Simulation summary

| Crystal | Space group | System | Functional | Remark | Result |
|---|---|---|---|---|---|
| beta-Si3N4 (0001) surface, 6.0 NH2/nm² + 6.0 NH/nm² | - | reaction N-SiH(NMe2)2* + NH3 → N-SiH(NH2)(NMe2)* + HNMe2 (co-reactant's ligand exchange; following N-H* + SiH(NMe2)3 → N-SiH(NMe2)2* + HNMe2; the grafted Si is bonded to one NH of the surface), in-plane supercell area 1.50 nm² | transition-state theory on ωB97M-V//r²SCAN+rVV10 with a CCSD(T) cluster correction | r2SCAN+rVV10 missed its lab check on barriers | log10 of the rate of crossing the barrier in s⁻¹ (from the gas at 1 Torr, per free site, 100 °C) -18.1; log10 of the rate of crossing the barrier in s⁻¹ (from the gas at 1 Torr, per free site, 200 °C) -14.0; log10 of the rate of crossing the barrier in s⁻¹ (from the gas at 1 Torr, per free site, 300 °C) -11.3; log10 of the rate of crossing the barrier in s⁻¹ (from the gas at 1 Torr, per free site, 400 °C) -9.4; log10 of the rate constant of crossing the barrier in s⁻¹ (from the adsorbed state, 100 °C) -12.5; log10 of the rate constant of crossing the barrier in s⁻¹ (from the adsorbed state, 200 °C) -7.5 |
| bare amorphous InGaZnO4 | - | etch step *In + *OH + HBr(g) → *In-Br + H2O(g) (HBr turning OH into H2O, with its Br going to In; once the site has reacted with 1 HBr), 1.16 nm² cell | transition-state theory on r²SCAN+rVV10 | not checked against measurements; one patch of a glass that a learned potential made; the reference surface relaxed to a lower form | log10 of the rate of crossing the barrier in s⁻¹ (from the gas at 1 Torr, per free site, 600 °C) 4.2; log10 of the rate constant of crossing the barrier in s⁻¹ (from the adsorbed state, 25 °C) 6.2; log10 of the rate constant of crossing the barrier in s⁻¹ (from the adsorbed state, 250 °C) 8.9; log10 of the rate constant of crossing the barrier in s⁻¹ (from the adsorbed state, 600 °C) 10.3 |
| gaseous PbH⁻ | - | anion of: lead monohydride | ωB97M-V//ωB97X-D3(BJ) | - | ground-state spin multiplicity 3 |
| clean (0001) surface of ruthenium | - | reaction HfCp2Cl2 → Hf(C5H5)2Cl* + Cl* (HfCp2Cl2 = dichlorobis(cyclopentadienyl)hafnium) at a full inhibitor layer of bis(dimethylamino)dimethylsilane (bound by SiMe2(NMe2)2 → SiC6H17N2* + ½ H2; 1.9 per nm²), 1.57 nm² surface unit cell, gas-phase pressure of 10 Pa | transition-state theory on r²SCAN+rVV10 | not checked against measurements; a product has no bond to the surface, and might desorb; an unconfirmed saddle; its electronic state is in doubt; the inhibitors move aside, over an unknown barrier; the product can fall back, so it assumes a further step that takes 1 s; with estimated vibrations | log10 of the net rate per site in s⁻¹, ignoring competing reactions (150 °C) -16.9; log10 of the net rate per site in s⁻¹, ignoring competing reactions (250 °C) -16.4; log10 of the net rate per site in s⁻¹, ignoring competing reactions (350 °C) -16.1 |
| a-SiO2 surface at a coverage of 4.1 OH/nm² | - | band of the Si-O stretch of OH bonded to Si (mixed with the motion of the slab's own bonds; the lower in wavenumber of 2 such; one mode per cell) at the reacting site before the step O-H* + O-SiMe2(NMe2)* → (O)2SiMe2* + HNMe2 (earlier: SiMe2(NMe2)2 binds at O-H and loses NMe2 as HNMe2), 1.5 nm² per periodic cell | r²SCAN+rVV10 | such values missed their lab check in r2SCAN+rVV10; one small patch, and a learned potential made the glass | harmonic wavenumber 935 cm-1; harmonic wavenumber with D in place of H 927 cm-1 |
| diamond cubic Si | - | indium–tin complex (In_Si–Sn_Si), charge 0, spin 1/2, about C3v symmetry, nucleus: Si with 3 Si at 2.33 to 2.35 Å and 1 In at 2.51 Å, 4.14 Å from the atom with the most spin, mean of 3 alike | PBEsol on HSE06 geometries | - | net spin on the atom (in its Voronoi cell) 0.025 electrons |
| β-Ga2O3 | C2/m, No. 12 | iron replacing gallium, charge +1, spin 2, on the Ga site with 6 O at a mean 2.00 Å, about C1 symmetry, nucleus: Ga with 6 O at 1.92 to 2.15 Å, 3.11 Å from the atom with the most spin | r²SCAN on HSE06 geometries | the ground state is unsure | quadrupole coupling eQVzz/h of ⁶⁹Ga 11.1 MHz; net spin on the atom (in its Voronoi cell) 0.003 electrons |
| loss of one ligand from Rh(acac)2* to give Rh(acac)* + acac* on Rh(111) | - | acac: acetylacetonate | harmonic transition-state theory on r²SCAN+rVV10//rev-vdW-DF2 | the same calculation in rev-vdW-DF2 missed its lab check on barriers; DFT didn't follow the whole path; the slab's lower magnetic state isn't used | log10 of the forward rate constant in s⁻¹ (200 °C) 0.4; log10 of the forward rate constant in s⁻¹ (300 °C) 2.9; log10 of the forward rate constant in s⁻¹ (400 °C) 4.6; log10 of the backward rate constant in s⁻¹ (300 °C, per site at unit coverages) 9.3 |
| threefold-coordinated Si atom with one dangling bond and three C neighbours, near the interface between SiO2 and 4H-SiC(1-100) | - | 0.3 Å into the 4H-SiC from interface 2, total charge 0, reaction: Si• + H2 → Si-H + H | r²SCAN+rVV10 | one path at one site in one model; the end was held apart, and is no minimum; a doubtful saddle; no saddle lies above both ends; the same calculation in HSE06 missed its lab check | reverse barrier 0.00 eV |
| amorphous HfO2 surface with an F coverage of 6.7 nm⁻² | - | reaction Hf(NMe2)2* + 2 F* → Hf vacancy + HfF2(NMe2)2(g) at a top Hf atom (originally bonded to 5 F and 1 O), 1.19 nm² slab cell | ωB97M-V//r²SCAN+rVV10 | not checked against measurements; one patch of a glass that a learned potential made; the surface is metastable, as it has a lower form | desorption energy of the etch product 5.25 eV |
| wurtzite AlN with substitutional Mg on 12.5% of cations, charge-compensated by N vacancies on 4.17% of the N sublattice | - | zero external stress, random alloy modelled by one Al42Mg6N46 SQS | HSE06 | the same calculation in r2SCAN+rVV10 missed its lab check | electromechanical coupling kt² 10.2 % |
| bcc Ta symmetric tilt GB (Σ57, rotation axis [-111], GB plane (871)) | - | - | RPBE | not checked against measurements; may depend on the cell's size | work of separation 3.82 J/m² |
| amorphous-phase In2O3 | - | O atom (bonded to 4 In at 2.17 to 2.22 Å), defect-free, melt-quenched sample 4 | r²SCAN | such values missed their lab check; a learned potential made the glass | quadrupole coupling C_Q of ¹⁷O -2.08 MHz; field-gradient asymmetry η 0.65 |
| amorphous Ta2O5 with 4.7 OH per nm² | - | bis(cyclopentadienyl)ruthenium adsorbed, 1.27 nm² cell, gas at 10 Pa | transition-state theory on r²SCAN+rVV10 | not checked against measurements; one patch of a glass that a learned potential made; the slab has a lower form | log10 of the equilibrium fractional coverage by the intact molecule, ignoring reactions (250 °C) -2.6 |
| reaction MoH2Cl3(g) → MoH2Cl2(g) + Cl(g) | - | - | CCSD(T)//ωB97X-D3(BJ) | not checked against measurements | bond dissociation energy at 0 K 3.30 eV |
| bare MgO(100) surface | - | surface Mg atom (bonded to 5 O, and to Cl of the adsorbate; 0.1 Å above the adsorbate-free surface's top heavy atom) beside intact adsorbed MoO2Cl2, coverage 0.71 × 10¹⁴ cm⁻² | PBEsol ΔSCF on r²SCAN+rVV10 geometries | its lab check passed, but had no case like this; its calibration, in a metal, may not carry over; a bond of the surface opens | core-level Mg 2p3/2 binding energy (from the vacuum level of the adsorbate-free surface, calibrated to one measured line) 53.66 eV |
| the reaction Ti(CH3C(CH2)CH3)Cl3* → TiCl3* + CH3C(CH2)CH3* on Al-terminated γ-TiAl(110) | - | - | r²SCAN+rVV10//rev-vdW-DF2 | the same calculation in rev-vdW-DF2 missed its lab check; the slab's lower magnetic state isn't used | activation barrier from the adsorbed reactant 0.41 eV |
| CoSi2 | Fm-3m | Co on Si's site | r²SCAN + dilute-defect thermodynamics | not checked against measurements | effective (Arrhenius) formation energy at 300 °C (stoichiometric crystal) 2.27 eV; effective (Arrhenius) formation energy at 300 °C (0.2 at.% excess Co) 1.33 eV; effective (Arrhenius) formation energy at 300 °C (0.2 at.% excess Si) 2.84 eV |
| CuAl2 | I4/mcm | S on Cu's site | r²SCAN | not checked against measurements | formation energy relative to that of S's most stable site (extreme Cu-rich limit, where a native defect costs no energy) 1.67 eV; formation energy relative to that of S's most stable site (extreme Al-rich limit, where a native defect costs no energy) 0.51 eV; formation energy relative to that of S's most stable site (chemical potentials midway between their two extremes) 1.00 eV |
| hexagonal close-packed Ti | - | substitutional manganese impurity | r²SCAN | - | local moment on the solute 3.6 μB; change in the total moment from the defect 3.9 μB |
| SiMe3(NMe2) adsorbed on bare hexagonal La2O3(0001) | - | non-dissociative adsorption, θ = 0.83 nm⁻² | r²SCAN+rVV10 | - | shortest bond from adsorbate N to surface La 2.90 Å; largest change in Si-N bond length on adsorption 0.045 Å; largest change in C-N bond length on adsorption 0.023 Å; largest change in Si-C bond length on adsorption -0.012 Å |
| clean (111) surface of copper | - | reaction [C6H3N3]H* + RuO4 → [C6H3N3]ORuO2(OH)* at a full inhibitor layer of benzotriazole (bound by benzotriazole → C6H4N3* + ½ H2; 4.7 per nm²), 1.48 nm² surface unit cell, gas-phase pressure of 10 Pa | transition-state theory on r²SCAN+rVV10 | not checked against measurements; from a constrained structure, not a true saddle; with estimated vibrations | log10 of the reverse rate constant in s⁻¹ (250 °C) -5.1; log10 of the reaction probability per collision (250 °C) -4.3 |
| amorphous TiO2 with 4.1 OH per nm² | - | reaction O-H* + HfCl4 → O-HfCl3* + HCl at a full inhibitor layer of 3-hexyne (bound by hexyne + H* → C6H11*; 2.7 per nm²), less one molecule per cell,, 1.46 nm² cell | r²SCAN+rVV10 | not checked against measurements; an unconfirmed saddle; one patch of a glass that a learned potential made | transition-state energy (relative to the separated reactants) -1.25 eV; activation barrier (from the adsorbed state) 0.99 eV; shift of the transition-state energy by the inhibitor (inhibited less uninhibited surface, each at its best site) 0.22 eV |
| neutral Li atom interacting with a neutral Zr atom in vacuum | - | lowest-energy state found, with respect to the isolated atoms | scalar-relativistic r²SCAN | not checked against measurements; r2SCAN's free Zr atom has a configuration that isn't the lowest in CCSD(T) | interaction energy (1.2 Å apart) 13.25 eV; interaction energy (1.3 Å apart) 8.853 eV; interaction energy (1.4 Å apart) 6.045 eV; interaction energy (1.5 Å apart) 4.250 eV; interaction energy (1.6 Å apart) 3.045 eV; interaction energy (1.8 Å apart) 1.326 eV |